First-principles data

crystal, symmetry, theory, result
orthorhombic Y4ZnGe3, "Pmm2, No. 25", r2SCAN meta-GGA, second-order elastic constant C11 143 GPa; second-order elastic constant C12 64.1 GPa; second-order elastic constant C13 28.5 GPa; second-order elastic constant C22 135 GPa; second-order elastic constant C23 42.6 GPa; second-order elastic constant C33 167 GPa
RbCdAuS2, P2/c, r²SCAN+rVV10, E_f -0.8 eV per atom
orthorhombic AsTe3, "Cmmm, No. 65", r²SCAN+rVV10, CIELAB lightness L* 98; a* 0.00; b* (CIELAB color) 1; CIELAB chroma C* 1
monoclinic Pd6ZnAs2, "C2/m, No. 12", r2SCAN meta-GGA, average partial charge on palladium by Bader partitioning -0.15 e; average partial charge on zinc by Bader partitioning 0.61 e; average partial charge on arsenic by Bader partitioning 0.16 e
tetragonal Ag2BeBr4, "I-42m, No. 121", r²SCAN+rVV10, atomic volume 28 Å^3/atom
monoclinic La6Te3SeS2, "C2/m, No. 12", r²SCAN+rVV10, interband contribution to ε2 at 0.5 eV 79; interband contribution to ε2 at 0.75 eV 36; interband contribution to ε2 at 1 eV 31; interband contribution to ε2 at 1.25 eV 13; interband contribution to ε2 at 1.5 eV 6.3; interband contribution to ε2 at 2 eV 2.7
orthorhombic LiCa2Si3, "Pnnm, No. 58", r2SCAN meta-GGA, reflectance at 450 nm 40 %; reflectance at 550 nm 39 %; reflectance at 633 nm 38 %; reflectance at 650 nm 38 %
orthorhombic ScZn2Sn2, "Cmcm, No. 63", r2SCAN meta-GGA, hyperbolic bandwidth 0.00 eV; mean interband ε″ (800–2500 nm) 52
orthorhombic Sc2MgIn5, "Amm2, No. 38", r2SCAN meta-GGA, E_f -0.3 eV per atom
Ca3PtIn3Si2, P-62m, r2SCAN meta-GGA, real part of the relative permittivity at 633 nm 6.9; ε2 at 633 nm 23
Ba3Fe2InO8, P-3m1, r²SCAN+U, "B/G ratio 2.09; speed of longitudinal sound waves 5.18 km/s; vt 2.80 km/s; average elastic wave velocity vm 3.12 km/s; Debye temperature θD 370 K; κL,min 0.95 W/(m·K)"
monoclinic Ac2ZnMnO6, "C2/m, No. 12", r²SCAN+U, conduction-band effective mass 0.89 m_0